Calculated properties

amorphous Ga2O3, O atom (bonded to 4 Ga; 3.50 Å from the defect) at an O vacancy (charge +2; the missing O was bonded to 3 Ga; nearest metals Ga at 2.4 Å, Ga at 2.5 Å, Ga at 2.7 Å, Ga at 3.1 Å and Ga at 3.7 Å) by LAK on r²SCAN geometries (remark: such values missed their lab check; a learned potential made the glass; includes a lasting rearrangement of the glass) => quadrupole coupling C_Q of ¹⁷O 2.10 MHz
the gas-phase protolysis Cu(P(CH3)3)(acac) + HCl → Cu(P(CH3)3)Cl + Hacac, Hacac: acetylacetone (enol), acac: acetylacetonate by ωB97X-D3(BJ) => reaction entropy at 298 K and 1 bar 17.2 J/(mol K), zero-point contribution to the reaction enthalpy 13.9 kJ/mol
N-vacancy–F complex near the interface of h-BN on a single WSe2 layer, 1.9 Å into the h-BN from interface 1 by HISS (remark: one site in one model; includes a wider rearrangement of the stack; its depth differs with its charge; not checked against measurements) => binding energy (positive if bound) relative to a free F atom (charge 0 before and after) 6.20 eV, binding energy (positive if bound) relative to a free F atom (Fermi level at mid-gap of monolayer WSe2) 5.20 eV, binding energy (positive if bound) relative to a free F atom (Fermi level at the CBM of monolayer WSe2) 6.11 eV
α-quartz SiO2, Li_i–Ga_Si pair, charge +1, spin 1/2, about C1 symmetry, nucleus: Si with 4 O at 1.60 to 1.64 Å, 3.8 Å from the atom with the most spin by HSE06 hybrid DFT (remark: HSE06, which gave the structure, may spread the hole too far; the isotropic part lacks core polarization) => isotropic ²⁹Si hyperfine coupling a 3.79 MHz, axial ²⁹Si hyperfine coupling b (A∥ = a + 2b) -0.43 MHz
unmodified RuAl (110) surface, ordered monolayer of the carboxylic acid C11H5F17O2 (R-COOH → RCOO* + ½ H2, R = 1H,1H,2H,2H-perfluorodecyl), packing density 2.66 molecules/nm², 1 per supercell by rev-vdW-DF2 (remark: r2SCAN+rVV10's magnetism here may be an artefact) => number of gauche bonds in the tails 1 per cell, mean number of bonds to the surface 2 per molecule, mean bond length from the molecule's O to the surface's Ru 2.11 Å
a Si vacancy near the interface of Al2O3 on 4H-SiC(0001), 5.9 Å into the 4H-SiC from interface 1, the Si face, (0001), of 4H-SiC against Al2O3, at a site bonded to 4 C by HSE06 hybrid DFT (remark: one site in one model; the defect moves or rebonds away from this site; this method missed its lab check) => effective correlation energy U (charge +1) 0.67 eV, effective correlation energy U (charge 0) 0.03 eV, effective correlation energy U (charge -1) 0.33 eV
m-Hf0.5Zr0.5O2 (001) slab in vacuum (P21/c, 6 cation layers), Hf and Zr in alternate planes, 2×1 cell, bare, doped with 1 Ta for Hf and 1 N for O per 53 Å² cell, dopants in the outermost cation layer at the face with the lower vacuum level before doping by r²SCAN+rVV10 (remark: this method missed its lab check) => segregation energy from the film's middle (negative if favorable) -0.638 eV per Ta
gas-phase ligand exchange Hf(N(CH3)2)3Cp + BH3 → HfH(N(CH3)2)2Cp + BH2N(CH3)2 by ωB97X-D3(BJ) => Hf-N distance (reacting bond in the first reactant) 2.05 Å, Hf-N Mayer bond order (reacting bond in the first reactant) 1.04, Hirshfeld charge on the Hf in the first reactant 0.63 e, B-H distance (reacting bond in the second reactant) 1.20 Å, B-H Mayer bond order (reacting bond in the second reactant) 0.98, Hirshfeld charge on the B in the second reactant 0.18 e
rearranged form of fluorinated wurtzite ZnO(10-10), with F, after adsorbing 4.5 HF per nm², removal of one surface atom as ZnF2(g), 1.34 nm² cell by rev-vdW-DF2//r²SCAN+rVV10 (remark: not checked against measurements; a rebuilt layer, which a real surface needn't reach; an upper bound) => removal energy (at the easiest site found, with any ligands taken from the surface) 2.57 eV
AlN, V_Al–Ca_Al pair, N↑ − N↓ equivalent to 2 μB at q = -2 and 1 μB at q = -3, higher-lying local minimum at q = -2 by HSE06 hybrid DFT (remark: the pair isn't bound at some charges) => transition level above valence band (-2/-3) 2.62 eV, transition level below conduction band (-2/-3) 2.97 eV
amorphous oxide of In and Ga in the atomic ratio 2:1, Ga atom (with a share of the trapped electrons; neighbours O at 1.82, 1.95 and 2.02 Å; nearest metal Ga at 2.49 Å; 2.31 Å from the defect) at an O vacancy holding one H (charge -1; as H on metal; the missing O was bonded to 2 In and 2 Ga; nearest metals In at 1.9 Å, Ga at 2.1 Å, In at 2.2 Å, Ga at 2.3 Å and Ga at 3.4 Å) by r2SCAN meta-GGA (remark: a learned potential made the glass; it may ionize in a larger cell; metals trap two of the electrons, and in HSE06 such forms are almost never as stable as charge +1; includes a lasting rearrangement of the glass) => gain of s electrons in the atom's sphere (relative to the same atom without the defect) 0.19
B on Si's site with added H near the interface of pseudomorphic Si0.75Ge0.25 on Si(001), 7.6 angstroms inside the Si0.75Ge0.25 from interface 1 by HISS (remark: one site in one model; a metastable level in HSE06; the passivant doesn't stay bonded at the defect; the same calculation in HSE06 missed its lab check) => transition level above valence band of Si0.75Ge0.25 (-1/-2) 0.63 eV
amorphous multicomponent oxide with In, Ga and Zn cations in a mole ratio of 5:1:6, O atom (bonded to 2 In and 2 Zn; to 3 In and 1 Zn without the defect; 3.18 Å from the defect) at an O vacancy holding one H (charge -1; as H on metal; the missing O was bonded to 4 Zn; nearest metals Zn at 1.8 Å, Zn at 1.9 Å, Zn at 2.1 Å, Zn at 2.1 Å and Ga at 3.5 Å) by LAK on r²SCAN geometries (remark: such values missed their lab check; a learned potential made the glass; it may ionize in a larger cell; metals trap two of the electrons, and in HSE06 such forms are almost never as stable as charge +1) => quadrupole coupling C_Q of ¹⁷O -2.47 MHz
amorphous oxide of Ga and Zn in the atomic ratio 1:5, Zn atom (with a share of the trapped electrons; neighbours O at 1.79, 1.83 and 2.50 Å; nearest metal Zn at 2.81 Å; 2.21 Å from the defect) at an O vacancy (charge 0; the missing O was bonded to 1 Ga and 2 Zn; nearest metals Ga at 1.5 Å, Zn at 1.5 Å, Zn at 2.2 Å, Zn at 3.2 Å and Zn at 3.6 Å) by r2SCAN meta-GGA (remark: a learned potential made the glass) => gain of s electrons in the atom's sphere (relative to the same atom without the defect) 0.08
GaN, V_N–Al_Ga pair, N↑ − N↓ equivalent to 0 μB at q = +3 and 1 μB at q = +2 by DD-r²SCAN (remark: one charge is never the lowest (negative U); the pair isn't bound at some charges; such values missed their lab check) => emission width at 0 K (electron capture at charge +3) 0.42 eV
ordered Ga0.125Al0.875N (Cm, No. 8), Be_Ga, ordered phase of the alloy by DD-RSH-CAM (remark: a further charge may be stable; this method missed its lab check) => highest stable charge 1 e
V_In near the interface of Al2O3 with cation-terminated In0.5Ga0.5As(001), 6.4 Å into the In0.5Ga0.5As from interface 2, the lower cation-terminated (001) face of In0.5Ga0.5As against Al2O3, at a site bonded to 4 As by r2SCAN meta-GGA (remark: one site in one model; a metastable level in HSE06; the same calculation in HSE06 missed its lab check) => transition level above valence band of In0.5Ga0.5As (-1/-2) 0.15 eV
the reaction (CH3)2NNH2* → CH3N(CH2)NH2* + H* on Rh(111) precovered with 1.9 (EtCp) per nm², 1.57 nm² cell by harmonic transition-state theory on RPBE//rev-vdW-DF2 (remark: any barrier to entering the layer is left out; may be too fast, as any rise to the separated fragments isn't counted) => log10 of the reaction probability per collision from the gas (300 °C, if the layer doesn't block it) -13.7
surface reaction RuO4* → RuO3* + O* on CsCl-type RuSi (110), Ru/Si-terminated, carrying 14.4 Si per nm² beforehand, slab cell with a surface area of 0.97 nm² by rev-vdW-DF2 (remark: this method missed its lab check on clean surfaces' barriers; the surface itself rearranges; the layer rearranges into a higher form than its reference, and a lower one may exist; it may split as it lands; the barrier may be far too high, as the top wasn't joined to the reactant; no saddle, as the path falls straight to the products; further bonds break past the saddle) => energy of the proposed path's top above the adsorbed reactant 0.55 eV
hydroxylated anatase TiO2(001) surface with a terminal OH density of 4.7 nm⁻², reaction OH* + MeSO3H → O3SMe* + H2O (surface group's replacement), in-plane supercell area 1.28 nm² by HSE06-D3(BJ)//r²SCAN+rVV10 (remark: not checked against measurements; a higher saddle may lie on the way; the saddle covers only a later part of the step; the saddle covers only part of the step) => reverse barrier (from the adsorbed products) 0.05 eV
gaseous SbMe2(OSiMe3), name: dimethyl(trimethylsiloxo)antimony by ωB97X-D3(BJ) => zero-point energy 5.139 eV
Si0.5Ge0.5(100)-(2×1) with the dangling bond of every dimer atom saturated by one H, N atom (in C6H18AlN3; bonded to 2 C and Al; one of 2 alike) of reacted Al(NMe2)3 (inserted into a surface Ge-Si bond), adsorption density 0.82 nm⁻² by HSE06 ΔSCF on r²SCAN+rVV10 geometries (remark: not checked against measurements; one random arrangement of the alloy; other products may be lower) => core-level N 1s binding-energy shift (relative to N bonded to 2 C and Al in gaseous Al(NMe2)3) -1.38 eV
gaseous AlMe3(py), name: trimethyl(pyridine)aluminium by binary-encounter-Bethe (BEB) theory on G0W0 levels//ωB97X-D3(BJ) (remark: not checked against measurements) => electron-impact ionization rate coefficient (Maxwellian electrons, kT = 2 eV) 8.3e-16 m³/s, electron-impact ionization rate coefficient (Maxwellian electrons, kT = 3 eV) 6.3e-15 m³/s, electron-impact ionization rate coefficient (Maxwellian electrons, kT = 5 eV) 3.9e-14 m³/s, electron-impact ionization rate coefficient (Maxwellian electrons, kT = 10 eV) 1.9e-13 m³/s
theta-Al2O3, V_Al, at the Al site with 4 O neighbors (average distance 1.77 Å), spin moment 3 μB in the +2 charge state and 2 μB in the +1 charge state by DD-r²SCAN (remark: the same atoms are lower as another defect; the spin is unsure) => transition level above valence band (+2/+1) 1.15 eV, transition level below conduction band (+2/+1) 7.50 eV